Computed values

crystal, symmetry, functional, result
La2AgAl3Ge4, P-4m2, r2SCAN, Vzz at the La nucleus -1.80 ×10²¹ V/m²; EFG asymmetry parameter η at the La site 0.22; abs(CQ) for La 8.99 MHz; highest La NQR frequency 1.92 MHz; Vzz at the Ag nucleus -0.17 ×10²¹ V/m²; EFG asymmetry parameter η at the Ag site 0.00
orthorhombic CuScGeSe3, "Cmcm, No. 63", r2SCAN shifted to the HSE06 gap, long-wavelength refractive index 3.44; ε_inf 11.9; real refractive index (589 nm) 4.27; optical anisotropy Δn in the long-wavelength limit 0.486; refractive-index anisotropy at 589 nm 1.299; energy at which direct absorption first reaches 1 per micrometre 1.45 eV